Calculated properties

crystal, symmetry, system, method, remark, result
reaction Sc(acac)* → Sc* + acac* on Al/Sc-terminated Al3Sc(111), -, acac: acetylacetonate, harmonic transition-state theory on RPBE//rev-vdW-DF2, an earlier saddle may be higher, "log₁₀ of the forward rate constant kf (s⁻¹) at 200 °C -13.9; log₁₀ of the forward rate constant kf (s⁻¹) at 300 °C -9.2; log₁₀ of the forward rate constant kf (s⁻¹) at 400 °C -6.0; log10 of the reverse rate constant in s⁻¹ at 300 °C, per site at unit coverages 7.5"
zinc-blende aluminum arsenide, F-43m, point defect Ca_Al, r2SCAN meta-GGA, -, "shortest Ca–As separation, defect charge +1 2.80 Å; displacement of Ca from the lattice site in charge state +1 1.06 Å; shortest Ca–As separation, defect charge 0 2.72 Å; displacement of Ca from the lattice site in charge state 0 0.63 Å; shortest Ca–As separation, defect charge -1 2.70 Å; displacement of Ca from the lattice site in charge state -1 0.16 Å"
isolated neutral Mo–Bi diatomic system, -, "CM-frame energies, classical scattering off the repulsive wall of the lowest electronic state found", scalar-relativistic ωB97M-V, not checked against measurements, σMT(E = 100 eV) 5.90 Å²; σMT(E = 300 eV) 3.74 Å²; σMT(E = 1000 eV) 2.12 Å²; σMT(E = 3000 eV) 1.18 Å²
SiO adsorbed on the (10-12) facet of NbSi2 with Si as the terminating layer, -, -, detailed balance with unit sticking on rev-vdW-DF2, this method missed its lab check on binding energies, log10 of the thermal desorption rate constant k_des in s⁻¹ at 200 °C -12.1; log10 of the thermal desorption rate constant k_des in s⁻¹ at 300 °C -7.2; log10 of the thermal desorption rate constant k_des in s⁻¹ at 400 °C -3.7
amorphous phase of In-Ga-Zn-O with 1:1:2 cation stoichiometry, -, "In atom (bonded to 5 O; 3.79 Å from the defect) at an O vacancy holding one H (charge +1; as H on metal; the missing O was bonded to 1 Ga and 2 Zn; nearest metals Zn at 1.7 Å, Zn at 1.8 Å, Ga at 2.6 Å, Zn at 3.1 Å and Ga at 3.2 Å)", LAK on r2SCAN geometries, "such values missed their lab check, which had only other elements; a learned potential made the glass", ¹¹⁵In C_Q -296 MHz
AlN (aluminum nitride), P63mc, "hexagonal wurtzite, uniaxial [0001] tension superimposed on a constant hydrostatic tensile preload of 2 GPa, other stresses relaxed, stress and strain zeroed after preloading", DFT (PBEsol), -, Cauchy stress at 1% tensile strain 3.15 GPa; Cauchy stress at 2.5% tensile strain 8.05 GPa; Cauchy stress at 5% tensile strain 16.3 GPa; Cauchy stress at 7.5% tensile strain 24.1 GPa; Cauchy stress at 10% tensile strain 30.9 GPa; Cauchy stress at 12.5% tensile strain 35.9 GPa
wurtzite CoO(0001) with 5.7 bridging OH per nm² (a model of cobalt's native oxide), -, "reaction HfCl4 → HfCl3* + Cl* at a full inhibitor layer of acetic acid (bound by AcOH + OH* → C2H3O2* + H2O; 5.7 per nm²), less one molecule per cell,, 1.40 nm² cell, gas at 10 Pa", transition-state theory on HSE06-D3(BJ)//r2SCAN+rVV10, "not checked against measurements; from a constrained structure, not a true saddle; with estimated vibrations", log10(k/s⁻¹) from the adsorbed state at 250 °C 9.9
zinc-blende gallium antimonide, -, point defect Si_Sb, DD-RSH-CAM, this method missed its lab check, most positive stable charge state 0.00 e; lowest stable defect charge state -1 e